DFT results

Compound  Space group  Theory  Result
LaCoGe3  Cmmm  r2SCAN  site moments (Co) 0.61 μB
Eu4Ir  I41/amd  r2SCAN  site moments (Eu) 6.82 μB; site moments (Ir) -0.28 μB
CsCl-type GdCd  No. 221  r2SCAN  site moments (Gd) 7.39 μB; site moments (Cd) 0.04 μB
Ag₂MnAlTe₄  No. 82  r2SCAN+rVV10  site moments (Mn) 4.18 μB; site moments (Te) -0.07 μB